{"compound": "AlN(0001), with NH2 on three in four of the top Al atoms and NH3 on the rest", "system": "Al atom (bonded to O and 2 C, and to N of the surface) of intact adsorbed AlMe2(OiPr), coverage 1.00 per nm²", "method": "PBEsol ΔSCF on r2SCAN+rVV10 geometries", "remark": "its lab check passed, but had no case like this; the slab has an unscreened polarization field; the slab's own field lowers the top's lines by roughly 0.55 eV against the substrate's", "core-level Al 2p3/2 binding-energy shift (relative to the substrate's own line) [eV]": -0.65}
{"compound": "pristine α-Al2O3(0001)", "system": "surface Al atom (bonded to 3 O, and to C of the adsorbate; 0.6 Å above the adsorbate-free surface's top heavy atom) beside reacted GaEt3 (split into C4H10Ga (on Al and O) and C2H5 (on Al)), coverage 0.73 per nm²", "method": "HSE06 ΔSCF on r2SCAN+rVV10 geometries", "remark": "its lab check passed, but had no case like this; other products may be lower", "core-level Al 2p3/2 binding-energy shift (relative to the substrate's own line) [eV]": -1.02}
{"compound": "clean (110)-oriented RuAl surface", "system": "surface Al atom (bonded to 6 Ru and 2 Al, and to F of the adsorbate; level with the adsorbate-free surface's top heavy atom; one of 2 alike) beside reacted CF3 (split into CF (on Ru) and 2 × F (on Al and Ru)), coverage 1.00 per nm²", "method": "PBEsol ΔSCF on r2SCAN+rVV10 geometries", "remark": "its lab check passed, but had no case like this; other products may be lower", "core-level Al 2p3/2 binding-energy shift (relative to the substrate's own line) [eV]": 0.81}
{"compound": "amorphous Si3N4 with 4.3 NH2 and 4.3 NH per nm²", "system": "Al atom (bonded to 3 Cl, and to N of the surface) of intact adsorbed AlCl3, coverage 0.86 per nm²", "method": "HSE06 ΔSCF on r2SCAN+rVV10 geometries", "remark": "not checked against measurements; one small patch, and a learned potential made the glass; the surface is metastable, as it has a lower form", "core-level Al 2p3/2 binding-energy shift (relative to Al bonded to 3 Cl in gaseous AlCl3) [eV]": -3.89}
{"compound": "fluorinated monoclinic HfO2(-111), with 18.3 F per nm²", "system": "Al atom (in CH3Al; bonded to C, and to 3 F of the surface) of reacted AlMe3 (split into CH3Al (on F) and C2H6 (with no bond to the surface)), coverage 0.76 per nm²", "method": "r2SCAN ΔSCF on r2SCAN+rVV10 geometries", "remark": "not checked against measurements; the surface is metastable, as it has a lower form; other products may be lower", "core-level Al 2p3/2 binding-energy shift (relative to Al bonded to 3 C in gaseous AlMe3) [eV]": 3.15, "initial-state part of the Al 2p3/2 shift (relative to Al bonded to 3 C in gaseous AlMe3) [eV]": 3.81, "final-state (screening) part of the Al 2p3/2 shift (relative to Al bonded to 3 C in gaseous AlMe3) [eV]": -0.66}
{"compound": "α-cristobalite SiO2(101) surface with 4.9 single silanol groups per nm²", "system": "Al atom (in C2H6AlO3; bonded to 2 C, and to 2 O of the surface) of the adsorbed product of the step O-AlMe2* + O3 → O-AlMe(CH2-OOOH)* (earlier: AlMe3 monomer binds at O-H and loses Me as CH4), coverage 0.61 per nm²", "method": "HSE06 ΔSCF on r2SCAN+rVV10 geometries", "remark": "not checked against measurements; the product may have lower forms", "core-level Al 2p3/2 binding-energy shift (relative to Al bonded to 3 C in gaseous AlMe3) [eV]": 0.15}
{"compound": "clean (110)-oriented NiAl surface", "system": "surface Al atom (bonded to 6 Ni and 4 Al, and to Cl of the adsorbate; level with the adsorbate-free surface's top heavy atom) beside reacted SiHCl3 (split into Cl2HSi (on Ni) and Cl (on Al and Ni)), coverage 1.08 per nm²", "method": "RPBE ΔSCF on r2SCAN+rVV10 geometries", "remark": "its lab check passed, but had no case like this; other products may be lower", "core-level Al 2p3/2 binding-energy shift (relative to the substrate's own line) [eV]": 0.49}
{"compound": "(2×1)-reconstructed Si(100) surface with each dimer atom capped by one H", "system": "Al atom (in AlCl2; bonded to 2 Cl, and to Si of the surface) of the adsorbed product of the step Si-H* + AlCl3 → Si-AlCl2* + HCl, coverage 0.85 per nm²", "method": "HSE06 ΔSCF on r2SCAN+rVV10 geometries", "remark": "not checked against measurements; the product may have lower forms", "core-level Al 2p3/2 binding-energy shift (relative to Al bonded to 3 Cl in gaseous AlCl3) [eV]": -3.22}